## cubic ZrTaNbIr (F4̄3m)
r2SCAN results
nearest neighbours (Ta–Nb): 2.83 Å
nearest neighbours (Zr–Ir): 2.83 Å
nearest neighbours (Zr–Nb): 2.83 Å

## rhombohedral NaSr₃TaS₆ (R3̄c)
r2SCAN results
nearest neighbours (Ta–S): 2.46 Å
nearest neighbours (Na–S): 2.85 Å
nearest neighbours (Sr–S): 3.04 Å

## orthorhombic LiBaSbSe₃ (Pbam)
r2SCAN+rVV10 results
nearest neighbours (Li–Se): 2.47 Å
nearest neighbours (Sb–Se): 2.57 Å
nearest neighbours (Ba–Se): 3.20 Å

## PaBr5 (P21/c)
r2SCAN+rVV10 results
nearest neighbours (Pa–Br): 2.64 Å

## orthorhombic ScHf₅Ir₆ (Immm)
r2SCAN results
nearest neighbours (Hf–Ir): 2.75 Å
nearest neighbours (Sc–Ir): 2.89 Å

## tetragonal Ta₂NiAl (P4mm)
r2SCAN results
nearest neighbours (Ni–Al): 2.45 Å
nearest neighbours (Ta–Ni): 2.69 Å
nearest neighbours (Ta–Ta): 2.82 Å

## ScZr5P6 (C2/m)
r2SCAN results
nearest neighbours (Sc–P): 2.63 Å
nearest neighbours (Zr–P): 2.64 Å

## tetragonal Sc₅PdGa₂ (I4/mcm)
r2SCAN results
nearest neighbours (Ga–Ga): 2.49 Å
nearest neighbours (Sc–Ga): 2.76 Å
nearest neighbours (Sc–Pd): 2.94 Å

## TlCuCrCl6 (C2)
r2SCAN+U+rVV10 results
nearest neighbours (Cu–Cl): 2.30 Å
nearest neighbours (Cr–Cl): 2.32 Å
nearest neighbours (Tl–Cl): 3.09 Å

## orthorhombic Sc₄CP₂ (Pbam)
r2SCAN results
nearest neighbours (Sc–C): 2.21 Å
nearest neighbours (Sc–P): 2.64 Å

## orthorhombic Ti₂CoNi₅ (Pbam)
r2SCAN results
nearest neighbours (Ti–Co): 2.49 Å
nearest neighbours (Ni–Ni): 2.51 Å

## orthorhombic PtAgZn₂ (Pmmm)
r2SCAN results
nearest neighbours (Pt–Zn): 2.66 Å
nearest neighbours (Ag–Zn): 2.76 Å